According to ωB97M-V//ωB97X-D3(BJ), the gas-phase insertion RhH(CO)4 + SiF2 → Rh(SiHF2)(CO)4 has an Eckart tunnelling factor κ at 100 °C for the highest TS of 1.1, an Eckart tunnelling factor κ at 200 °C for the highest TS of 1, an Eckart tunnelling factor κ at 300 °C for the highest TS of 1 and an Eckart tunnelling factor κ at 400 °C for the highest TS of 1.

At the rev-vdW-DF2//r²SCAN+rVV10 level, the ligand transfer F* + ZrCl4 → Cl* + ZrFCl3, which hands Cl to a top La atom (originally bonded to 9 F) on LaF3(0001) (1.33 nm² cell) (remark: not checked against measurements) shows an E_ads of the reactant prior to reaction (more negative = stronger binding) of -1.62 eV, a ΔEr from isolated reactants to desorbed products of -0.31 eV, an energy of the adsorbed product state with respect to the separated reactants of -1.67 eV and a reaction energy of the product desorption step of 1.36 eV.

At the r²SCAN+rVV10//rev-vdW-DF2 level, MoCl5* → MoCl4* + Cl* on Mo(321) precovered with 16.2 B/nm² (supercell area of 1.11 nm²) (remark: the same calculation in rev-vdW-DF2 missed its lab check on clean surfaces' barriers; the search may have missed a lower arrangement of the layer) shows an apparent activation energy relative to the gas-phase reactant of -4.09 eV.

At the ωB97X-D3(BJ) level, the reactant-complex minimum on the gas-phase potential energy surface for the oxidative addition RhCl(PF3) + PH3 → RhH(PH2)Cl(PF3) (S = 1) shows a relative entropy at 298 K and 1 bar (vs. separated reactants) of -124.0 J/(mol K), a total Hirshfeld charge of the reactant 1 fragment of -0.20 e and a spin density summed over the first reactant's atoms of 1.86.

According to HSE06 hybrid DFT, the point defect Ti(La) in hexagonal lanthanum oxide (space group P-3m1) (charge +2, spin 1/2, about Cs symmetry, nucleus: La with 7 O at 2.33 to 2.76 Å, 2.76 Å from the atom with the most spin, mean of 2 alike) (remark: the isotropic part lacks core polarization) has an isotropic HFCC for lanthanum-139 of -12.4 MHz and a b(¹³⁹La) (A∥ = a_iso + 2b) of -1.16 MHz.

At the transition-state theory on r²SCAN+rVV10 level, the reaction Te-O + NH3 → Te-NH2 + H-O of one molecule with one Te-O bond in amorphous TeO2 (at one 1.84 Å bond picked for a low transition state, with the attacked Te bonded to 4 O, and the leaving O to 1 Te) (remark: not checked against measurements; a learned potential made the glass; may be several orders of magnitude too high; the attacked bond doesn't fully break; no tunnelling or back reaction) shows a log10 of the rate constant in s⁻¹ from the pre-reaction complex at 25 °C of 1.1 and a log10 per-bond rate (s⁻¹, equilibrated with 1 bar of gas, 25 °C) of -11.5.

According to HSE06 hybrid DFT, the Mo(In)–F(i) pair in c-indium oxide (charge 0, spin 1, on the In site with 6 O at a mean 2.19 Å, about C1 symmetry, nucleus: In with 6 O at 2.17 to 2.22 Å, 3.39 Å from the atom with the most spin) (remark: the isotropic part lacks core polarization) has a ¹¹⁵In HFC tensor principal value closest to zero of 105 MHz, an intermediate-magnitude principal value of the ¹¹⁵In hyperfine tensor of 105 MHz and a largest-magnitude principal component of the indium-115 hyperfine interaction of 109 MHz.

At the r2SCAN meta-GGA level, P on N's site next to interstitial Ga in wurtzite GaN (space group P63mc) (in its lowest form at each charge) (remark: not checked against measurements) shows a relaxation volume of the defect with charge +1, electron chemical potential at the VBM of 33.0 Å3, a trace of the relaxation volume tensor for q = +1, EF at the CBM of 38.7 Å3, a biaxial strain coefficient of the formation energy ((001) plane, tensile strain positive) in charge state +1, Fermi energy at the valence-band maximum of -425 meV/%, a lowest slope of formation energy vs. tensile strain among defect orientations, uniaxial stress along [100], charge +1, Fermi level at the valence band maximum of -198 meV/% and a maximum strain derivative of the defect formation energy over orientations, uniaxial tension along [100], charge state +1, Fermi level at the VBM of -90 meV/%.

According to r²SCAN + T-matrix and Boltzmann transport, the point defect Mg(i) in corundum-type gallium oxide (q = +2, defect density 1×10²⁰ cm⁻³, without phonon-carrier scattering) (remark: this method missed its lab check on dopants that give free carriers; the defect's scattering is probably a little low) has a mean phonon-defect scattering rate τ⁻¹ at a frequency of 1.5 THz of 3.5 ns⁻¹, a mean phonon-defect scattering rate τ⁻¹ at a frequency of 2 THz of 12 ns⁻¹, a mean phonon-defect scattering rate τ⁻¹ at a frequency of 3 THz of 110 ns⁻¹, a mean phonon-defect scattering rate τ⁻¹ at a frequency of 4 THz of 160 ns⁻¹, a mean phonon-defect scattering rate τ⁻¹ at a frequency of 6 THz of 120 ns⁻¹ and a mean phonon-defect scattering rate τ⁻¹ at a frequency of 8 THz of 180 ns⁻¹.

According to HSE06 ΔSCF on r²SCAN+rVV10 geometries, an F atom (in F4S, which has no bond to the surface; bonded to S; accepting an H bond from N; one of 2 alike) of reacted SF6 (split into F4S (with no bond to the surface) and 2 × F (on Si)) on Si(100)-(2×1), with one NH2 and one H on each dimer, and every NH2 on the same side of the row (coverage 0.85 per nm²) (remark: not checked against measurements; other products may be lower) has a F 1s XPS chemical shift referenced to the F atom bonded to S in the free SF6 molecule of -4.59 eV.

At the r²SCAN-D4//ωB97X-D3(BJ) level, the gas-phase ligand exchange Ir(acac)(cod) + SiH3N(CH3)2 → Ir(N(CH3)2)(cod) + SiH3OC(CH3)(CHC(CH3)(O)) (acac: acetylacetonate, cod: 1,5-cyclooctadiene) (remark: not checked against measurements) shows a heat of reaction ΔH at 298 K of 168.5 kJ mol⁻¹.

At the HSE06 on r²SCAN geometries level, an O atom (bonded to 3 In; 3.55 Å from the defect) at interstitial H (charge +1; as a hydroxyl; nearest metals Zn at 2.5 Å, In at 2.8 Å, In at 2.9 Å, In at 3.0 Å and In at 3.0 Å) in amorphous In-Ga-Zn-O (In:Ga:Zn = 10:1:1) (remark: such values missed their lab check; a learned potential made the glass; the structure isn't a minimum in HSE06; includes a lasting rearrangement of the glass) shows an electric quadrupole coupling constant C_Q of the O-17 nucleus of 3.72 MHz.

At the r2SCAN meta-GGA level, the Σ5 (310)[001] symmetric tilt CSL boundary in L1₂ Al3Sc with Al substituted by Mo (solute coverage of one atom per 1.06 nm²) (remark: not checked against measurements) shows a solute-induced change in the work of separation per solute atom in the Rice-Wang model, solute staying where cleavage leaves it (negative = embrittling) of 1.11 eV, a solute-induced change in work of separation, without solute migration to a more stable surface site of 0.17 J/m^2 and a FS segregation energy of the solute from a substitutional site in bulk Al3Sc, solute remaining at the site exposed by cleavage (negative = bound) of -0.46 eV.

At the r2SCAN meta-GGA level, TaC (space group Fm-3m) (in shear on (110) along [1-10], other stresses relaxed) (remark: past the first instability in r2SCAN) shows a relative volume change at 24.5% shear strain of 8.1 %.

At the RPBE//rev-vdW-DF2 level, Si2H6(ads) → SiH3SiH2(ads) + H(ads) on acetylacetonate-covered Ru(0001) (2.5 ligands/nm²) (1.59 nm² cell, acac: acetylacetonate) (remark: an adsorbate has partly split; the top lies below the separated reactants or products) shows a reverse activation energy relative to the separately adsorbed products of 0.39 eV.

At the r²SCAN on HSE06 geometries level, Mg on Ga's site next to a vacancy of P in zinc-blende GaP (space group F-43m) (charge +1, spin 1/2, about C3v symmetry, nucleus: P with 3 Ga at 2.32 to 2.35 Å and 1 Mg at 2.46 Å, 4.65 Å from the atom with the most spin, mean of 3 alike) (remark: this charge is never the stable one) shows a spin-up minus spin-down electron count in the atom's Voronoi cell of 0.012 electrons.

At the HSE06 hybrid DFT level, Se site substituted by CO in free-standing 2D 1T-PtSe2 shows a favored charge state with the Fermi energy at the gap centre of 0.00 e, an upper limit of the stable charge-state range of 1 e and a lowest accessible stable charge state q of -1 e.

At the HSE06 hybrid DFT level, the Sc(Hf)–Sn(Hf) pair in baddeleyite-type hafnium oxide (charge 0, spin 1/2, about C1 symmetry, nucleus: O with 3 Hf at 2.04 to 2.19 Å, 2.69 Å from the atom with the most spin) shows a smallest-magnitude principal value of the ¹⁷O hyperfine tensor of -1.10 MHz, an intermediate-magnitude principal value of the ¹⁷O hyperfine tensor of -1.55 MHz, an oxygen-17 hyperfine interaction tensor eigenvalue farthest from zero of -31.8 MHz and a core spin-polarisation contribution to A_iso(¹⁷O) of 8.51 MHz.

According to ωB97M-V/SMD//B3LYP-D4, the aqueous cleavage of the Si-O bond of SiH(CH3)2-OSiH3 (a cluster model of a silylated oxide or low-k film) by HF with H3O⁺ (3 further explicit waters, etchant at 1 mol/L, its parts already together, direct path with no adduct) (remark: this method missed its lab check) has a Gibbs free energy barrier at 25 °C (largest rise from the reactants or any preceding minimum) of 70.7 kJ mol⁻¹ and a log10 of the pseudo-first-order Eyring rate constant per bond in s⁻¹ at 25 °C and 1 mol/L preassociated etchant of 0.4.

At the r²SCAN on r²SCAN+rVV10 geometries level, a C atom (in C2H5; bonded to 3 H and C, and to Zr of the surface) of the adsorbed product of the step ZnEt* → Zn* + Et* (earlier: ZnEt2 dissociates at its bond to Et) on clean (-111)-oriented monoclinic ZrO2 surface (areal coverage of 0.75 per square nanometer) (remark: the product may have lower forms) shows an initial-state Bader charge of C (no core hole) of -0.09 e, a Bader charge of C with the core hole (hole charge included) of -1.16 e and a Bader electrons gained by the adsorbate upon core-hole creation (overestimates the charge transfer) of 0.21.

According to rev-vdW-DF2, solid Zr(C12H24N3)2Cl2 (C12H24N3 has SMILES CC(C)N=C([N-]C(C)C)N1CCCCC1) (molecular crystal, P-1 symmetry, primitive-cell Z = 2, hypothetical structure with the Ti analogue as template) (remark: this method missed its lab check on differences between like compounds; this functional's sublimation energies depend on the pseudopotentials) has a static sublimation energy without vibrational contributions of 183.1 kJ mol⁻¹, an enthalpy of sublimation at 298 K, estimated as the static sublimation energy minus 2RT of 178.1 kJ mol⁻¹, an energy cost of breaking up the lattice into free molecules without geometry relaxation of 193.6 kJ mol⁻¹ and an energy of the gas-phase optimised molecule relative to the isolated molecule in its crystal conformation of -10.5 kJ mol⁻¹.

At the RPBE level, diffusion of the pair of substitutional Mg and a vacancy on Ni sites along the (011) twin boundary in MnP-type NiSi (remark: not checked against measurements) shows a defect segregation energy with respect to bulk NiSi (negative = bound) of -0.85 eV.

At the HSE06 on r²SCAN geometries level, a Ga atom (bonded to 4 O; to 5 O without the defect; 2.46 Å from the defect) at an O vacancy holding one H (charge -1; as H on metal; the missing O was bonded to 2 Ga and 2 Zn; nearest metals Ga at 1.6 Å, Zn at 1.7 Å, Zn at 2.0 Å, Ga at 2.5 Å and Zn at 3.4 Å) in amorphous InGaZnO4 quenched at 3 K/ps (remark: such values missed their lab check; a learned potential made the glass; it may ionize in a larger cell; metals trap two of the electrons, and in HSE06 such forms are almost never as stable as charge +1) shows a gallium-71 quadrupolar coupling C_Q of 18.5 MHz.

At the rev-vdW-DF2 level, the band of the Al-N stretch of N bonded to Al, two C and Hf (mixed with the motion of the slab's own bonds; one mode per cell) at the reacting site after the step Hf(NMe2)4 → Hf(NMe2)3* + NMe2* on bare Al(111) (1.1 nm² cell) (remark: such values missed their lab check in r2SCAN+rVV10; the product may have lower forms) shows a harmonic vibrational wavenumber ν̃ of 309 cm^-1.